Calculated properties

| Crystal | Symmetry | System | Method | Result | experiment |
|---|---|---|---|---|---|
| Ni5MgAs2 | No. 71 | - | DFT-r2SCAN | ρph(300 K) along the best-conducting direction (r2SCAN, SOC-corrected where applicable) 35.25 micro-ohm cm | - |
| Ag3TeSe4 | No. 65 | - | r2SCAN+rVV10, from the Fermi surface | average Drude plasma frequency 4.30 eV | - |
| ZnHfO3 | R3c | - | DFT-r2SCAN | magnetic moment per atom 0.00 μB/atom | - |
| Sc2Pt4Al3 | Cmce | (010) surface | DFT-r2SCAN | surface formation energy 1.58 J/m^2 | - |
| Cu3RbO2 | No. 164 | (0001)-oriented surface | DFT-r2SCAN | surface formation energy 0.29 J/m^2 | - |
| cubic Mg3P2 | - | - | DFT-HSE06 | computed bandgap energy 2.23 eV | band gap 1.6 eV (approximate value) |
| Co2BaN2 | No. 140 | - | r2SCAN+rVV10 | transport spin polarization (negative if minority spins dominate) 0.00 %; rms group velocity of electrons at the Fermi energy 3.53 10⁵ m/s; ħω_p (minimum over directions) 0.72 eV; resistivity × mean free path (ρλ) 47.1 10⁻¹⁶ Ω m²; product of bulk resistivity and mean free path along the most favourable axis 34.6 10⁻¹⁶ Ω m²; ρλ figure of merit along the least favorable axis 166.3 10⁻¹⁶ Ω m² | - |
| Ga2SiTe | No. 122 | - | DFT-r2SCAN | phononic thermal conductivity κph parallel to the crystallographic a axis at room temperature from the BTE at the r2SCAN level 12.23 W/mK; b-axis lattice thermal conductivity at room temperature from the Boltzmann transport equation with r2SCAN 12.23 W/mK; phonon thermal conductivity along the c axis at room temperature from r2SCAN Boltzmann transport calculations 10.89 W/mK; phonon mean free path at 50% cumulative lattice thermal conductivity at room temperature (BTE, r2SCAN) 151.3 nm; directionally averaged lattice thermal conductivity κl at room temperature for a monoisotopic composition (Peierls–Boltzmann equation, r2SCAN) 12.17 W/mK; 4-phonon to total scattering rate ratio for heat-carrying modes (phonon BTE, r2SCAN, 300 K) 10.0 % | - |
| RuLaSi | No. 129 | - | DFT-r2SCAN | phonon-limited resistivity along the most conductive direction at room temperature 44.02 micro-ohm cm | - |
| CeBi2O4Se | P4/mmm | - | BSE on r2SCAN | oxygen K-edge XANES linear dichroic signal 0.74 Mb; E_CBM − E_peak for the first O K-edge XANES peak (BSE) 0.4 eV | - |
| WTi3 | No. 11 | (10-2)-oriented surface | DFT-r2SCAN | work function φ 3.32 eV | - |
| HfAu | P4/nmm | - | DFT-r2SCAN | ρ 16.17 g/cm³; energy relative to competing phases -24 meV/atom; atomization energy per atom 5.48 eV/atom; DOS(EF) 0.47 per eV per atom | - |
| BeCu2GeTe4 | No. 82 | - | DFT-HSE06 | computed lowest direct bandgap 0.99 eV; computed band gap including spin-orbit coupling 0.45 eV | - |
| Nb3Rh7 | C2/m | (310) surface | DFT-r2SCAN | surface formation energy 2.59 J/m^2 | - |
| BeHg3S4 | No. 121 | - | r2SCAN with independent particles and HSE06's gap, at long wavelengths | zero-frequency birefringence at the independent-particle level 0.039; independent-particle refractive index in the long-wavelength limit 2.68 | - |
| CdMgTe2 | No. 115 | temperature: 300 | DFT-HSE06 | κL along the highest-κL direction (BTE, HSE06, 300 K) 6.69 W/mK; average lattice thermal conductivity without isotope scattering at room temperature from the Boltzmann transport equation using HSE06 6.53 W/mK; 4-phonon scattering normalised by total scattering for heat-transporting modes at room temperature (phonon Boltzmann equation, HSE06 hybrid DFT) 20.2 %; Λ50 at room temperature (phonon BTE, HSE06) 112.5 nm; a-axis lattice thermal conductivity at room temperature (BTE, HSE06) 6.69 W/mK; HSE06-BTE κl ∥ b at room temperature 6.69 W/mK | - |
| Rb2Te3O7 | P-1 | (01-2) surface | DFT-r2SCAN | surface formation energy 0.20 J/m^2 | - |
| Ca2Cu3SbO6 | R-3c | - | HSE06 with spin-orbit coupling | electron density-of-states effective mass on the n side 0.76 m0; computed Eg^dir − Eg 0.00 eV | - |
| GaGdCl | No. 166 | - | r2SCAN+rVV10 | modulus of elasticity in shear 25 GPa; Young's modulus E 62 GPa | - |
| CoFe4B2P | No. 140 | - | r2SCAN+DMFT at 600 K with a fixed double counting | relative change in resistivity for a tenfold reduction in the assumed scattering rate 16 %; κe(600 K) from paramagnetic DMFT 13.0 W/mK | - |
| WZnSrBaO6 | No. 216 | - | Meep, on r2SCAN with the gap of HSE06 | wire-grid polarizer extinction ratio at 193 nm 33.2 dB; 193 nm transmittance as a wire-grid polarizer 27 % | - |
| MgIn2N2 | R-3m | - | HSE06 with independent particles | electronic dielectric constant ε∞ (HSE06, IPA) 7.74; absorption coefficient α at λ = 248 nm from the HSE06 band structure 94.11 per μm | - |
| Ni3YSi2 | No. 74 | - | DFT-r2SCAN | heat of formation -0.72 eV/atom | - |
| full-Heusler SnMnCo2 | - | (210)-oriented surface | DFT-r2SCAN | surface formation energy 1.87 J/m^2 | - |